crystal; space group; functional; result
K7Li6Be6(PF6)F24; R3; r²SCAN+rVV10; calculated minimum direct band gap 6.96 eV
BaSrTh2N4; P-6m2, no. 187; DFT-HSE06; "calculated minimum direct band gap 1.70 eV; bandgap calculated with spin–orbit coupling (SOC) 1.39 eV"
MnMoN2; P6_3/mmc, no. 194; DFT-r2SCAN; calculated minimum direct band gap 1.04 eV
LiVN2; I-42d; DFT-HSE06; calculated minimum direct band gap 2.70 eV
HfZrSe3S3; Pm, no. 6; DFT-HSE06; calculated minimum direct band gap 1.36 eV
TlScTe2; R-3m, no. 166; DFT-HSE06; "calculated minimum direct band gap 1.08 eV; bandgap calculated with spin–orbit coupling (SOC) 0.35 eV"
K3AgCl4; R3m; DFT-HSE06; calculated minimum direct band gap 4.59 eV
3R-Lu2CCl2; -; DFT-HSE06; calculated minimum direct band gap 1.86 eV
CsNa2TaO4; P3_121, no. 152; DFT-HSE06; "calculated minimum direct band gap 5.27 eV; bandgap calculated with spin–orbit coupling (SOC) 5.24 eV"
Al6B19O30N5; R3m, no. 160; DFT-HSE06; calculated minimum direct band gap 9.00 eV
Cs2InF5; P4/mmm, no. 123; DFT-HSE06; calculated minimum direct band gap 7.10 eV
BaC4O4; C2/m, no. 12; DFT-HSE06; calculated minimum direct band gap 3.83 eV
MgBe2N2; P-3m1; DFT-HSE06; "calculated minimum direct band gap 6.63 eV; crystallographic density Dx 3.11 g cm⁻³; energy above the convex hull of competing phases -96 meV/atom"
ThH2Br2; P-3m1, no. 164; DFT-HSE06; calculated minimum direct band gap 3.68 eV
RbMn2PSe; I4mm, no. 107; DFT-HSE06; calculated minimum direct band gap 1.99 eV
matlockite-type BaIF; -; DFT-HSE06; calculated minimum direct band gap 4.99 eV
CsHS; I4/m; DFT-HSE06; calculated minimum direct band gap 4.56 eV
Na2Zr(O2)3; P-62m, no. 189; DFT-HSE06; calculated minimum direct band gap 3.77 eV
BaLa2ZnS5; I4/mcm; DFT-HSE06; calculated minimum direct band gap 2.33 eV
elpasolite Cs2NaLuBr6; -; DFT-HSE06; calculated minimum direct band gap 5.65 eV
LuAc2GaO6; Fm-3m, no. 225; DFT-HSE06; calculated minimum direct band gap 4.92 eV
Li2CuTaO4; P2/c, no. 13; DFT-HSE06; calculated minimum direct band gap 3.64 eV
SrMgH4; Cmc21; DFT-HSE06; calculated minimum direct band gap 4.25 eV
CaCuP; P6_3/mmc, no. 194; DFT-HSE06; "calculated minimum direct band gap 1.52 eV; crystallographic density Dx 4.01 g cm⁻³; energy above the convex hull of competing phases -143 meV/atom"